DFT results

- K2SnF6 in P-3m1: LAK calculated E<sub>g</sub> 6.43 eV
- UCs<sub>2</sub>O<sub>2</sub>Cl<sub>4</sub> in #12, (001)-plane biaxial strain: +0.75%: r²SCAN (remark: doubtful) reciprocal of the direction-averaged inverse hole effective mass 6.192 m0
- CS<sub>14</sub> in #166, 1.5 GPa: HSE06+D3(BJ) (remark: doubtful) m<sub>e</sub>* 1.38 m0
- Nb<sub>2</sub>Sr<sub>2</sub>O<sub>7</sub> in #12: MS2 (remark: doubtful) m<sub>e</sub>* 2.20 m0
- LuOs2Ge2 in I4/mmm: HSE formation energy -0.42 eV/atom
- Bi<sub>5</sub>SiS<sub>5</sub> in #12: r²SCAN V/N 26.7 Å³/atom
- SnGe2SiSe8 in P-4, -0.5% biaxial strain in the (100) plane: HSE12 calculated lowest direct band-gap energy E<sub>dir</sub> 3.020 eV
- SnZnP<sub>14</sub> in #62, -3% axial strain in the [010] direction: HSE a-axis lattice constant 13.04 angstrom, b lattice parameter 9.502 angstrom, c-axis length 10.80 angstrom, crystallographic density D<sub>x</sub> 3.065 g/cc, mean NN distance 2.223 angstrom, shortest Zn–neighbor distance in the first coordination shell 2.427 angstrom
- YbRbSe<sub>2</sub> in #166, (0001) biaxial strain, ε<sub>∥</sub> = +1%, ε<sub>⊥</sub> = 0: HSE (remark: doubtful: two programs disagree under PBEsol) average in-plane stress (tensile positive) 0.961 GPa
- C<sub>16</sub>H<sub>4</sub>F<sub>6</sub>P<sub>2</sub>Se<sub>2</sub> in #2: TASK calculated lowest direct band-gap energy E<sub>dir</sub> 2.008 eV
- AlCr<sub>2</sub>TiC<sub>2</sub> in #194, -1% axial strain in the [0001] direction: HISS density of states N(E) averaged over approximately E<sub>F</sub> ± 0.4 eV 0.186 states/eV per atom, spin polarisation in the vicinity of the Fermi level -13.30 %, maximum local spin moment 2.307 μB
- AuSr<sub>2</sub>LiO<sub>4</sub> in #123: GGA-PBEsol m<sub>e</sub>* 1.06 m0
- Hf4C3O in R-3m: vdW-DF-C09 density of states N(E) averaged over approximately E<sub>F</sub> ± 0.2 eV 0.283 states/eV per atom
- Pt<sub>3</sub>Co in #129: HISS density of states N(E) averaged over approximately E<sub>F</sub> ± 0.2 eV 0.561 states/eV per atom, spin polarisation in the vicinity of the Fermi level -56.60 %
- Pt<sub>2</sub>PdBaO<sub>6</sub> in #65, in the SrPdPt<sub>2</sub>O<sub>6</sub> lattice: MACE-MPA-0 (machine-learned potential) K<sub>0</sub> 186 GPa
- GaIn<sub>5</sub>P<sub>6</sub> in #156: GGA-PBEsol calculated E<sub>g</sub> 0.43 eV